a-SiO2 (4.1 OH/nm²), O atom (in C8H20HfO4; bonded to C and Hf; one of 3 alike) of reacted Hf(OEt)4 (split into C6H15HfO3 (on O) and C2H5O (on Si)), coverage 0.34 per nm² by PBEsol ΔSCF on r²SCAN+rVV10 geometries (remark: its lab check passed, but had no case like this; one small patch, and a learned potential made the glass; the surface is metastable, as it has a lower form; other products may be lower) -> O 1s binding energy (referenced to the vacuum level of the adsorbate-free surface, calibrated to one measured line) 536.41 eV, ΔBE(O 1s) vs. the substrate peak -1.75 eV